Calculated properties

## parallel bilayer of CdI2-type ZnBr2 on SnSe2 with its upper layer shifted 5/12 of the cell's long diagonal from AbC CaB stacking, sites lettered from the bottom, anions in capitals, strained to a common lattice, AbC AbC is at 1/3
r2SCAN+rVV10 results
remark: not checked against measurements
stacking energy relative to AbC AbC: 7.50 meV per unit cell
vdW gap d_vdW (atomic plane to atomic plane): 3.317 Å
electrostatic potential jump from the vacuum below to the vacuum above: 89.4 mV

## PtSSe (Se-Pt-S from the top) on PtSe2 halfway between AbC AbC and AbC BcA stacking, sites lettered from the bottom, anions in capitals, strained to a common lattice
DFT-LDA results
remark: not checked against measurements
stacking energy relative to AbC AbC: 123.00 meV per unit cell
vdW gap d_vdW (atomic plane to atomic plane): 2.798 Å
electrostatic potential jump from the vacuum below to the vacuum above: 439.5 mV